First-principles data

SbTbZr (I4/mmm)
functional: GGA-PBEsol
remark: 4f moments left out
net magnetic moment: 0.00 μB/atom

Be₁₅HgSe₃₂Zn₁₆ (I4̄)
functional: B3LYP
formation energy: -0.91 eV/atom

InSr (Fdd2)
functional: r²SCAN
volume: 34.4 Å³/atom

Au₂Pd₈Te (C2/m), (001) surface
functional: r²SCAN
surface energy: 1.25 J/m2

B₂Fe₂Ta (P4/mbm), (111) surface
functional: r²SCAN
remark: on (111), with the saddle 0.56 eV below the gas
barrier to splitting gaseous H2 in r2SCAN: 0 eV

CaLaMgO₆Ta (Pc)
functional: r2SCAN+rVV10
bulk modulus: 158 GPa

Cu2ZnGeTe2S2 (C2), (100) surface
functional: r2SCAN+rVV10
remark: about 0.5 eV more on a face of like energy
semilocal electron affinity: 4.23 eV
semilocal ionisation energy: 4.64 eV

Ge₂Mn₂Y (I4/mmm), (103) surface, slab: large
functional: RPBE
adsorption energy of N by RPBE: 0.06 eV
adsorption energy of O by RPBE: -0.73 eV
adsorption energy of N less that of O by RPBE: 0.794 eV

Ti3SnO8 (Immm)
functional: G0W0@r2SCAN, before the exciton
theoretical band gap by G0W0, before the exciton: 3.46 eV

Lu₅Pt₃ (P6₃/mcm), (112̄2) surface
functional: r²SCAN
work function: 3.38 eV

Al₂HeO₆Sr₃ (I4/mmm)
functional: r²SCAN
net magnetic moment: 0.00 μB/atom

Ho6HfTa5N12 (P-62m)
functional: r²SCAN
remark: 4f moments left out
net magnetic moment: 0.00 μB/atom